Mo3CoB3 (Cmcm)
functional: r2SCAN meta-GGA
bulk modulus: 328 GPa

TlInGeCl6 (P312)
functional: r²SCAN + SOC
valence spin splitting: 0.00 meV
conduction spin splitting: 170 meV

NaCu3MnS4 (P-43m)
functional: HSE06 hybrid DFT
calculated gap of one spin: 3.25 eV

Y3Mg3NiPt2 (P-62m)
functional: r2SCAN meta-GGA
colour CIELAB (L*): 82
colour CIELAB (a*): -5
colour CIELAB (b*): 4
colour CIELAB (C*): 6